Sc6RuGe2 (P-62m), (10-10) surface, 18.7 Å film by DFT (PBEsol) → surface formation energy 1.36 J/m^2
ScZrPtPd, (110) film, about 9 Å thick, with Ag for the outermost Pd by N12 → density of states within about 0.2 eV of the Fermi energy 0.986 states/eV per atom
HfBaSe<sub>3</sub> (Cmcm), (001) slab, 7.8 Å slab by PET-MAD-S 1.6 (machine-learned potential) → surface formation energy 0.49 J/m^2
Ga4Al2P3As3 (Pm), neutral Ga-on-Al antisite (site 2 of 2), 24-atom cell by r2SCAN meta-GGA → average displacement of first-nearest-neighbor atoms away from the defect site 0.002 Å, largest atomic shift in the host crystal 0.008 Å